LAK on r2SCAN geometries predicts that an O atom (bonded to 1 Ga and 2 Zn; 3.41 Å from the defect) at interstitial H (charge +1; as a hydroxyl; nearest metals Zn at 2.3 Å, Ga at 2.5 Å, Zn at 2.6 Å, Ga at 2.7 Å and Zn at 3.4 Å) in amorphous form of InGaZnO4 (remark: such values missed their lab check; a learned potential made the glass) has a NQCC C_Q for ¹⁷O of 4.85 MHz.